DFT results

## amorphous InGaZnO4 quenched at 3 K/ps, In atom (bonded to 5 O at 1.98 to 2.32 Å), defect-free, quenched sample 3
HSE06 on r²SCAN geometries results
remark: such values missed their lab check, which had only other elements; a learned potential made the glass
¹¹⁵In C_Q: -285 MHz

## a-InGaZnO (In:Ga:Zn = 5:1:3), In atom (bonded to 6 O; to 5 O without the defect; 2.71 Å from the defect) at an O vacancy holding two H (charge +2; as one H on metal and a hydroxyl; the missing O was bonded to 3 In and 1 Zn; nearest metals In at 2.0 Å, In at 2.5 Å, In at 2.6 Å, Zn at 2.6 Å and In at 3.6 Å)
HSE06 on r²SCAN geometries results
remark: such values missed their lab check, which had only other elements; a learned potential made the glass
¹¹⁵In C_Q: 82 MHz

## amorphous In-Ga-Zn oxide (In:Ga:Zn = 3:1:2), In atom (neighbours O at 2.08, 2.10, 2.20, 2.21, 2.26 and 2.38 Å; nearest metal Zn at 3.11 Å; 2.81 Å from the defect) at interstitial H (charge +1; as a hydroxyl; nearest metals Ga at 2.4 Å, In at 2.6 Å, In at 2.6 Å, Zn at 2.7 Å and In at 2.8 Å)
HSE06 on r²SCAN geometries results
remark: such values missed their lab check, which had only other elements; a learned potential made the glass
¹¹⁵In C_Q: 222 MHz
EFG tensor asymmetry: 0.27

## a-InGaZnO (In:Ga:Zn = 2:1:1), In atom (bonded to 6 O at 2.06 to 2.53 Å), defect-free, quenched sample 6
HSE06 on r²SCAN geometries results
remark: such values missed their lab check, which had only other elements; a learned potential made the glass
¹¹⁵In C_Q: -292 MHz

## amorphous oxide of In and Ga in the atomic ratio 3:1, In atom (bonded to 6 O; 3.66 Å from the defect) at an O vacancy holding one H (charge +1; as H on metal; the missing O was bonded to 2 In and 1 Ga; nearest metals Ga at 1.8 Å, In at 2.6 Å, In at 2.6 Å, Ga at 2.9 Å and In at 3.6 Å)
HSE06 on r²SCAN geometries results
remark: such values missed their lab check, which had only other elements; a learned potential made the glass
¹¹⁵In C_Q: -103 MHz

## amorphous oxide of In and Ga in the atomic ratio 1:1, In atom (bonded to 6 O at 2.13 to 2.45 Å), defect-free, quenched sample 1
HSE06 on r²SCAN geometries results
remark: such values missed their lab check, which had only other elements; a learned potential made the glass
¹¹⁵In C_Q: 132 MHz

## amorphous oxide of In and Zn in the atomic ratio 1:2, In atom (bonded to 6 O; 3.61 Å from the defect) at an O vacancy holding two H (charge 0; as two H on metals; the missing O was bonded to 4 In; nearest metals In at 2.3 Å, In at 2.6 Å, In at 2.6 Å, In at 2.8 Å and Zn at 3.0 Å)
HSE06 on r²SCAN geometries results
remark: such values missed their lab check, which had only other elements; a learned potential made the glass
¹¹⁵In C_Q: -235 MHz

## amorphous In2O3 (a-In2O3), In atom (bonded to 5 O at 2.08 to 2.44 Å), defect-free, quenched sample 3
HSE06 on r²SCAN geometries results
remark: such values missed their lab check, which had only other elements; a learned potential made the glass
¹¹⁵In C_Q: -170 MHz

## amorphous In-Ga-Zn oxide (In:Ga:Zn = 1:2:1), In atom (bonded to 5 O; 3.07 Å from the defect) at interstitial H (charge +1; as a hydroxyl; nearest metals Ga at 2.4 Å, Ga at 2.4 Å, Zn at 2.4 Å, Ga at 2.7 Å and Zn at 2.9 Å)
r2SCAN results
remark: such values missed their lab check, which had only other elements; a learned potential made the glass
¹¹⁵In C_Q: -248 MHz
EFG tensor asymmetry: 0.74

## a-InGaZnO (In:Ga:Zn = 2:1:2), In atom (bonded to 4 O; to 5 O without the defect; 2.22 Å from the defect) at an O vacancy (charge 0; the missing O was bonded to 1 In, 1 Ga and 1 Zn; nearest metals Ga at 1.5 Å, Zn at 1.6 Å, In at 2.2 Å, Zn at 3.3 Å and Zn at 3.4 Å)
HSE06 on r²SCAN geometries results
remark: such values missed their lab check, which had only other elements; a learned potential made the glass
¹¹⁵In C_Q: 231 MHz

## amorphous In-Zn oxide (In:Zn = 1:1), In atom (with a share of the trapped electrons; neighbours O at 2.09, 2.13, 2.22 and 2.39 Å; nearest metal Zn at 2.88 Å; 4.98 Å from the defect) at interstitial H (charge -1; as a hydroxyl; nearest metals Zn at 2.2 Å, Zn at 2.4 Å, In at 2.6 Å, In at 2.6 Å and In at 2.7 Å)
r2SCAN results
remark: such values missed their lab check, which had only other elements; a learned potential made the glass; metals trap two of the electrons, and in HSE06 such forms are almost never as stable as charge +1; includes a lasting rearrangement of the glass
¹¹⁵In C_Q: -255 MHz
EFG tensor asymmetry: 0.21

## amorphous oxide of In and Ga in the atomic ratio 2:1, In atom (bonded to 6 O; 3.26 Å from the defect) at interstitial H (charge -1; as a hydroxyl; nearest metals In at 2.5 Å, Ga at 2.5 Å, In at 2.6 Å, In at 2.6 Å and In at 2.9 Å)
LAK on r²SCAN geometries results
remark: such values missed their lab check, which had only other elements; a learned potential made the glass; it may ionize in a larger cell; metals trap two of the electrons, and in HSE06 such forms are almost never as stable as charge +1; includes a lasting rearrangement of the glass
¹¹⁵In C_Q: 253 MHz

## a-InGaZnO (In:Ga:Zn = 4:1:1), In atom (bonded to 6 O; 2.56 Å from the defect) at interstitial H (charge +1; as a hydroxyl; nearest metals In at 2.3 Å, In at 2.6 Å, Zn at 2.6 Å, In at 2.6 Å and In at 2.8 Å)
r2SCAN results
remark: such values missed their lab check, which had only other elements; a learned potential made the glass
¹¹⁵In C_Q: -155 MHz
EFG tensor asymmetry: 0.63

## amorphous oxide of In and Zn in the atomic ratio 5:1, In atom (bonded to 6 O; 3.76 Å from the defect) at an O vacancy holding two H (charge +2; as one H on metal and a hydroxyl; the missing O was bonded to 4 In and 1 Zn; nearest metals Zn at 2.0 Å, In at 2.3 Å, In at 2.6 Å, In at 2.7 Å and In at 2.8 Å)
HSE06 on r²SCAN geometries results
remark: such values missed their lab check, which had only other elements; a learned potential made the glass
¹¹⁵In C_Q: 221 MHz

## a-InGaZnO (In:Ga:Zn = 4:2:3), In atom (bonded to 6 O; 3.90 Å from the defect) at interstitial H (charge -1; as H on metal; nearest metals Zn at 1.6 Å, Zn at 2.0 Å, Ga at 2.5 Å, In at 3.2 Å and In at 3.2 Å)
r2SCAN results
remark: such values missed their lab check, which had only other elements; a learned potential made the glass; usually not the lowest form at this charge
¹¹⁵In C_Q: -253 MHz
EFG tensor asymmetry: 0.20

## a-InGaZnO (In:Ga:Zn = 3:1:1), In atom (bonded to 5 O; 3.17 Å from the defect) at an O vacancy holding one H (charge +1; as H on metal; the missing O was bonded to 3 In and 1 Ga; nearest metals Ga at 1.7 Å, In at 2.3 Å, In at 2.6 Å, In at 2.7 Å and In at 3.3 Å)
r2SCAN results
remark: such values missed their lab check, which had only other elements; a learned potential made the glass
¹¹⁵In C_Q: 229 MHz
EFG tensor asymmetry: 0.45

## amorphous In-Zn oxide (In:Zn = 2:1), In atom (bonded to 5 O at 2.10 to 2.23 Å), defect-free, quenched sample 2
r²SCAN with semicore states results
remark: such values missed their lab check, which had only other elements; a learned potential made the glass
¹¹⁵In C_Q: 233 MHz

## a-InGaZnO (In:Ga:Zn = 2:3:1), In atom (bonded to 5 O; to 6 O without the defect; 2.60 Å from the defect) at an O vacancy holding one H (charge -1; as H on metal; the missing O was bonded to 2 In, 1 Ga and 1 Zn; nearest metals In at 1.5 Å, In at 1.8 Å, In at 2.6 Å, In at 2.8 Å and Ga at 3.4 Å)
r2SCAN results
remark: such values missed their lab check, which had only other elements; a learned potential made the glass; metals trap two of the electrons, and in HSE06 such forms are almost never as stable as charge +1
¹¹⁵In C_Q: 170 MHz
EFG tensor asymmetry: 0.85

## a-InGaZnO (In:Ga:Zn = 3:2:1), In atom (bonded to 5 O; 3.88 Å from the defect) at interstitial H (charge -1; as a hydroxyl; nearest metals Ga at 2.3 Å, Zn at 2.5 Å, Ga at 2.6 Å, In at 2.8 Å and In at 2.8 Å)
HSE06 on r²SCAN geometries results
remark: such values missed their lab check, which had only other elements; a learned potential made the glass; metals trap two of the electrons, and in HSE06 such forms are almost never as stable as charge +1; includes a lasting rearrangement of the glass
¹¹⁵In C_Q: 174 MHz

## a-InGaZnO (In:Ga:Zn = 2:2:1), In atom (bonded to 6 O; 2.68 Å from the defect) at interstitial H (charge +1; as a hydroxyl; nearest metals In at 2.6 Å, Ga at 2.6 Å, In at 2.7 Å, Ga at 2.7 Å and Ga at 3.0 Å)
r2SCAN results
remark: such values missed their lab check, which had only other elements; a learned potential made the glass; the sign means little, as η is near 1
¹¹⁵In C_Q: -156 MHz
EFG tensor asymmetry: 0.93

## a-InGaZnO (In:Ga:Zn = 1:1:2), In atom (with a share of the trapped electrons; neighbours O at 2.10, 2.20 and 2.21 Å; nearest metal In at 2.86 Å; 1.7 Å from the defect) at an O vacancy holding one H (charge -1; as H on metal; the missing O was bonded to 1 In, 1 Ga and 2 Zn; nearest metals In at 1.7 Å, In at 2.1 Å, Zn at 2.2 Å, Ga at 2.7 Å and Zn at 3.2 Å)
r2SCAN results
remark: such values missed their lab check, which had only other elements; a learned potential made the glass; metals trap two of the electrons, and in HSE06 such forms are almost never as stable as charge +1; includes a lasting rearrangement of the glass
¹¹⁵In C_Q: -255 MHz
EFG tensor asymmetry: 0.41

## a-InGaZnO (In:Ga:Zn = 5:1:6), In atom (bonded to 6 O at 2.09 to 2.44 Å), defect-free, quenched sample 3
HSE06 on r²SCAN geometries results
remark: such values missed their lab check, which had only other elements; a learned potential made the glass; the sign means little, as η is near 1
¹¹⁵In C_Q: 283 MHz

## a-InGaZnO (In:Ga:Zn = 1:1:4), In atom (with a share of the trapped electrons; neighbours O at 2.21, 2.26, 2.31 and 2.65 Å; nearest metal Zn at 2.97 Å; 2.1 Å from the defect) at an O vacancy holding one H (charge -1; as H on metal; the missing O was bonded to 1 In, 1 Ga and 1 Zn; nearest metals Ga at 2.0 Å, In at 2.1 Å, Zn at 2.4 Å, In at 3.2 Å and Zn at 3.5 Å)
LAK on r²SCAN geometries results
remark: such values missed their lab check, which had only other elements; a learned potential made the glass; it may ionize in a larger cell; metals trap two of the electrons, and in HSE06 such forms are almost never as stable as charge +1
¹¹⁵In C_Q: -219 MHz
EFG tensor asymmetry: 0.79